DFT results

* amorphous As2Se3, one H2 molecule, at one cell's lowest site, centred 3.15 Å from the nearest atom of the undisturbed glass, closest contact H to As 3.14 Å, at rest: r2SCAN+rVV10 (remark: a learned potential made the glass) q_Bader(molecule) -0.02 e, bond length r of the molecule 0.749 Å, largest shift in position of a host atom 0.09 Å, host strain energy 0.00 eV